DFT results

At the transition-state theory on rev-vdW-DF2//r2SCAN+rVV10 (no better than guessing on published processes) level, the initial uptake of MoOF4 with no inhibitor on uncovered Mo(110) vs. NH₂/NH-terminated amorphous Si₃N₄ (4.3 and 4.3 per nm² respectively) (precursor at 10 Pa) (remark: this method missed its lab check on sticking probabilities; first steps on ideal surfaces, not a film's selectivity; one patch of a glass that a learned potential made; the slab has a lower form; this approach missed its lab check on selectivity; uptake on Mo(110) may be too high) shows a log10 of the ratio of the uptake rate on Mo(110) to that on Si₃N₄ at 250 °C of 0.0, a log10 of the ratio of the uptake rate on Mo(110) to that on Si₃N₄ at 400 °C of 0.1 and a log10 of the ratio of the uptake rate on Mo(110) to that on Si₃N₄ at 550 °C of 0.2.